Calculated properties

near-interface V_O–S defect in the o-Hf$_{0.5}$Zr$_{0.5}$O$_2$(100)/a-SiO$_2$ stack, d = 0.3 Å from interface 1, in the o-Hf$_{0.5}$Zr$_{0.5}$O$_2$ region
functional: HISS
remark: one site in one model; the defect moves or rebonds away from this site; includes a wider rearrangement of the stack; its depth differs with its charge; the same calculation in HSE06 missed its lab check
trap energy above the o-Hf$_{0.5}$Zr$_{0.5}$O$_2$ valence band maximum, +4/+2 transition: 2.99 eV

O interstitial (O_i) near the interface, o-Hf$_{0.5}$Zr$_{0.5}$O$_2$(100) on a-Al$_2$O$_3$, amorphous Al$_2$O$_3$ layer, 2.4 Å away from interface 1, bonded to 4 aluminum atom(s) when the charge is 0 and 3 when it is -2
functional: HISS
remark: one site in one model; not converged with the cell's size; the same calculation in HSE06 missed its lab check
trap energy above the o-Hf$_{0.5}$Zr$_{0.5}$O$_2$ valence band maximum, 0/-2 transition: 3.01 eV